Calculated properties

compound & symmetry & system & theory & remark & highest optical phonon frequency at Γ [1/cm] \\
\hline
CHfNTi & P4/mmm & - & PBEsol & without LO-TO splitting & 649 \\
In4Te2SeS & Cm & - & PET-OMAD-S (machine-learned potential) & without LO-TO splitting & 284 \\
B2 AgSc & Pm$\bar{3}$m & - & CHGNet 0.3.0 (machine-learned potential) & without LO-TO splitting & 103 \\
Al$_{3}$Ga$_{3}$N$_{8}$Sc$_{2}$ & Pm & - & PET-OMAD-S (machine-learned potential) & without LO-TO splitting & 772 \\
Mo$_{4}$SSe$_{4}$Te$_{3}$ & P3m1 & biaxially strained by +3% in the (0001) plane & PBE+D3(BJ) & without LO-TO splitting & 382 \\
MgAgAs-type AuScSn & - & +3% [001] uniaxial strain & PBEsol & without LO-TO splitting & 207 \\
cubic Li3Bi & Fm-3m & -2.25% uniaxial strain along [111], other dimensions held & PBEsol & without LO-TO splitting & 351 \\
CdFPPb & P$\bar{6}$m2 & - & PET-MAD-S 1.6 (machine-learned potential) & without LO-TO splitting & 379 \\